Computed values

An inhibitor layer of trimethylamine (bound by NMe3 → NMe3*) on amorphous HfO2 with 6.7 OH per nm² (1.19 nm² cell, 0.8 molecules per nm²) was studied in transition-state theory on optB88-vdW//r2SCAN+rVV10 (remark: r2SCAN+rVV10 missed its lab check on layers' densities and losses; one patch of a glass that a learned potential made; this layer may not form), where its log10 k_des (k_des in s⁻¹) for desorption of the intact molecule at 150 °C equals 4.6, its log10 k_des (k_des in s⁻¹) for desorption of the intact molecule at 250 °C equals 7.1, its log10 k_des (k_des in s⁻¹) for desorption of the intact molecule at 350 °C equals 8.7 and its log10 k_des (k_des in s⁻¹) for desorption of the intact molecule at 450 °C equals 9.8.
Within transition-state theory on optB88-vdW//r2SCAN+rVV10, bis(2,4-dimethylpentadienyl)ruthenium adsorbed on a full inhibitor layer of butanethiol (bound by BuSH → C4H9S* + ½ H2; 5.7 per nm²), less one molecule per cell, on Ru (0001), bare (in-plane cell area 1.57 nm²) (remark: not checked against measurements; with estimated vibrations) is found to have a log10 k_des (k_des in s⁻¹) for desorption of the intact molecule at 150 °C of 9.9, a log10 k_des (k_des in s⁻¹) for desorption of the intact molecule at 250 °C of 11.6 and a log10 k_des (k_des in s⁻¹) for desorption of the intact molecule at 350 °C of 12.8.
Within transition-state theory on HSE06-D3(BJ)//r2SCAN+rVV10, bis(ethylcyclopentadienyl)ruthenium adsorbed on a full inhibitor layer of ethanol (bound by EtOH + OH* → C2H5O* + H2O; 4.7 per nm²) on amorphous Ta2O5 surface bearing 4.7 OH groups per nm² (in-plane cell area 1.27 nm²) (remark: not checked against measurements; one patch of a glass that a learned potential made; the slab has a lower form; with estimated vibrations) is found to have a log10 k_des (k_des in s⁻¹) for desorption of the intact molecule at 150 °C of 11.3 and a log10 k_des (k_des in s⁻¹) for desorption of the intact molecule at 250 °C of 12.7.
Tetrakis(ethylmethylamido)hafnium adsorbed on a full inhibitor layer of acetic acid (bound by AcOH → C2H3O2* + ½ H2; 7.4 per nm²) on W (110), bare (in-plane cell area 1.48 nm²) was studied in transition-state theory on optB88-vdW//r2SCAN+rVV10 (remark: not checked against measurements; with estimated vibrations), where its log10 k_des (k_des in s⁻¹) for desorption of the intact molecule at 150 °C equals 11.1 and its log10 k_des (k_des in s⁻¹) for desorption of the intact molecule at 250 °C equals 12.9.
Within transition-state theory on HSE06-D3(BJ)//r2SCAN+rVV10, HfCl4 adsorbed on a full inhibitor layer of (dimethylamino)trimethylsilane (bound by SiMe3(NMe2) + H* → SiC3H9* + C2H7N; 2.5 per nm²) on NH2/OH/NH-terminated amorphous Si2N2O (1.7, 3.4 and 3.4 groups/nm², respectively) (in-plane cell area 1.18 nm²) (remark: not checked against measurements; one patch of a glass that a learned potential made; the slab has a lower form; with estimated vibrations) is found to have a log10 k_des (k_des in s⁻¹) for desorption of the intact molecule at 150 °C of 11.0 and a log10 k_des (k_des in s⁻¹) for desorption of the intact molecule at 250 °C of 12.4.
Within transition-state theory on HSE06-D3(BJ)//r2SCAN+rVV10, MoO2Cl2 adsorbed on a full inhibitor layer of pivalic acid (bound by tBuCOOH + OH* → C5H9O2* + H2O; 2.8 per nm²), less one molecule per cell, on amorphous SiO2 surface bearing 4.1 OH groups per nm² (in-plane cell area 1.45 nm²) (remark: not checked against measurements; one patch of a glass that a learned potential made; the slab has a lower form; with estimated vibrations) is found to have a log10 k_des (k_des in s⁻¹) for desorption of the intact molecule at 250 °C of 10.4 and a log10 k_des (k_des in s⁻¹) for desorption of the intact molecule at 400 °C of 12.2.
Within transition-state theory on ωB97M-V//r2SCAN+rVV10, butanethiol adsorbed on OH-passivated 4H-SiC(0001) (one Si–OH bond per topmost Si) (in-plane cell area 0.98 nm²) (remark: not checked against measurements; on the hexagonally stacked one of this polytype's two terraces) is found to have a log10 k_des (k_des in s⁻¹) for desorption of the intact molecule at 150 °C of 11.7 and a log10 k_des (k_des in s⁻¹) for desorption of the intact molecule at 250 °C of 12.8.
HfCl4 adsorbed on a full inhibitor layer of butylphosphonic acid (bound by BuPO3H2 + OH* → PC4H10O3* + H2O; 4.5 per nm²), less one molecule per cell, on hydroxylated ZrO2(-111) in the monoclinic phase, with 4.5 bridging OH/nm² (in-plane cell area 1.33 nm²) was studied in transition-state theory on r2SCAN+rVV10 (remark: not checked against measurements; a better pose may have been missed; the reference layer relaxed to a lower form; with estimated vibrations), where its log10 k_des (k_des in s⁻¹) for desorption of the intact molecule at 150 °C equals 12.3.
Tetrakis(dimethylamido)hafnium adsorbed on a full inhibitor layer of butanethiol (bound by BuSH → C4H9S* + ½ H2; 5.6 per nm²), less one molecule per cell, on clean TiN(100) surface (in-plane cell area 1.78 nm²) was studied in transition-state theory on r2SCAN+rVV10 (remark: not checked against measurements; its electronic state is in doubt; the reference layer relaxed to a lower form; with estimated vibrations), where its log10 k_des (k_des in s⁻¹) for desorption of the intact molecule at 150 °C equals 12.9.
WCl5 adsorbed on a full inhibitor layer of aniline (bound by aniline + OH* → C6H6N* + H2O; 4.5 per nm²) on amorphous Al2O3 with 7.2 OH per nm² (1.11 nm² cell) was studied in transition-state theory on optB88-vdW//r2SCAN+rVV10 (remark: not checked against measurements; one patch of a glass that a learned potential made; the slab has a lower form; with estimated vibrations), where its log10 k_des (k_des in s⁻¹) for desorption of the intact molecule at 250 °C equals 12.3.
B2H6 adsorbed on Cl-capped silicon (100)-(2×1) surface, one Cl on each atom of the dimers (in-plane cell area 1.18 nm²) was studied in transition-state theory on optB88-vdW//r2SCAN+rVV10 (remark: not checked against measurements), where its log10 k_des (k_des in s⁻¹) for desorption of the intact molecule at 150 °C equals 12.4, its log10 k_des (k_des in s⁻¹) for desorption of the intact molecule at 250 °C equals 12.8, its log10 k_des (k_des in s⁻¹) for desorption of the intact molecule at 350 °C equals 13.0 and its log10 k_des (k_des in s⁻¹) for desorption of the intact molecule at 450 °C equals 13.1.
Bis(tert-butylimido)bis(dimethylamido)molybdenum adsorbed on a full inhibitor layer of acetylacetone (enol) (bound by Hacac + NH2* → C5H7O2* + NH3; 3.4 per nm²) on a-Si3N4 surface bearing 4.3 NH2 groups and 4.3 NH groups per nm² (in-plane cell area 1.16 nm²) was studied in transition-state theory on rev-vdW-DF2//r2SCAN+rVV10 (remark: not checked against measurements; crowded by its periodic images; one patch of a glass that a learned potential made; the slab has a lower form; with estimated vibrations), where its log10 k_des (k_des in s⁻¹) for desorption of the intact molecule at 150 °C equals 11.7.